We ran DD-PBE0 on HSE06 geometries on a complex of Si replacing Al and Ge replacing Al in wurtzite AlN (charge +1, spin 1/2, about Cs symmetry, nucleus: Al with 4 N at 1.88 to 1.90 Å, 3.16 Å from the atom with the most spin, mean of 2 alike) (remark: this charge is never the stable one; the sign means little, as η is near 1) and found that its ²⁷Al nuclear quadrupole coupling constant (NQCC) is -2.26 MHz.

When a complex of Ca replacing Al and C replacing O in α-Al2O3 (charge -1, spin 1, about C1 symmetry, nucleus: Al with 5 O at 1.85 to 1.98 Å and 1 C at 2.08 Å, 2.08 Å from the atom with the most spin) is calculated with DD-PBE0 on HSE06 geometries, the ²⁷Al nuclear quadrupole coupling constant (NQCC) is -3.43 MHz and the local spin population from Voronoi analysis is 0.064 electrons.